Simulation summary

bare (110) face of tungsten, bis(ethylbenzene)molybdenum adsorbed on a full inhibitor layer of ethanol (bound by EtOH → C2H5O* + ½ H2; 6.7 per nm²), less one molecule per cell,, 1.48 nm² supercell, gas pressure 10 Pa
functional: transition-state theory on optB88-vdW//r²SCAN+rVV10
remark: not checked against measurements; a better pose may have been missed; the reference layer relaxed to a lower form; with estimated vibrations
log10 of the equilibrium fractional coverage by the intact molecule, ignoring reactions (250 °C): -9.1

non-crystalline In-Zn oxide of metal composition In:Zn = 1:1, Zn atom (bonded to 5 O; 3.30 Å from the defect) at an O vacancy holding one H (charge +1; as H on metal; the missing O was bonded to 4 In; nearest metals In at 2.1 Å, In at 2.2 Å, In at 2.2 Å, In at 2.4 Å and Zn at 3.5 Å)
functional: DFT (r2SCAN)
remark: such values missed their lab check; a learned potential made the glass
quadrupole coupling C_Q of ⁶⁷Zn: -11.8 MHz
field-gradient asymmetry η: 0.43

dititanium nitride [No. 136], Sn dissolved, chemical-potential range limited by precipitation of the pure elements or by vacancies forming spontaneously, without other compounds as competing phases
functional: optB86b-vdW on r²SCAN geometries
remark: not checked against measurements
equilibrium activation energy of diffusion as an interstitial, from its most stable site (Ti-rich): 2.65 eV
equilibrium activation energy of diffusion as an interstitial, from its most stable site (N-rich): 4.83 eV

adsorbate-free Ru (0001) facet, Si atom (in SiH; bonded to H, and to 3 Ru of the surface) of the adsorbed product of the step SiH3* → SiH2* + H* (earlier: SiH4 dissociates at its bond to H), surface coverage 0.99 nm⁻²
functional: r²SCAN ΔSCF on r²SCAN+rVV10 geometries
remark: not checked against measurements; the product may have lower forms
core-level Si 2p3/2 binding-energy shift (relative to Si bonded to 4 H in gaseous SiH4, after adding the adsorbate-free surface's work function): -3.23 eV
initial-state part of the Si 2p3/2 shift (relative to Si bonded to 4 H in gaseous SiH4, after adding the adsorbate-free surface's work function): 0.89 eV
final-state (screening) part of the Si 2p3/2 shift (relative to Si bonded to 4 H in gaseous SiH4, after adding the adsorbate-free surface's work function): -4.12 eV

gaseous SnF2(NH2), name: amidodifluorotin
functional: ωB97M-V without VV10//ωB97X-D3(BJ)
remark: not checked against measurements
mean static electronic polarizability: 7.73 Å³

amorphous In-Ga-Zn-O (In:Ga:Zn = 4:2:3), O atom (bonded to 2 In and 2 Zn at 1.94 to 2.17 Å), pristine, quenched model 2
functional: LAK on r²SCAN geometries
remark: such values missed their lab check; a learned potential made the glass
quadrupole coupling C_Q of ¹⁷O: 3.41 MHz

amorphous InGaZnO4 with 6.9×10¹⁴ OH/cm², reaction O-H* + SiH3(NiPr2) → O-SiH3* + HNiPr2 (first ligand exchange), 1.16 nm² surface cell
functional: HSE06-D3(BJ)//r²SCAN+rVV10
remark: r2SCAN+rVV10 missed its lab check on barriers; a higher saddle may lie on the way; one patch of a glass that a learned potential made; the by-product is still bonded
reverse barrier (from the adsorbed products): 0.91 eV

reaction IrCl(CO)3(g) + Al(CH3)3(g) + 1/2 H2(g) → Ir(s) + Al(CH3)2Cl(g) + 3 CO(g) + CH4(g)
functional: rev-vdW-DF2
remark: this method missed its lab check, putting depositions too far uphill
electronic reaction energy: 0.07 eV
reaction free energy with each gas at 1 bar (200 °C): -1.56 eV
reaction free energy with each gas at 1 bar (300 °C): -1.88 eV
reaction free energy with each gas at 1 bar (400 °C): -2.20 eV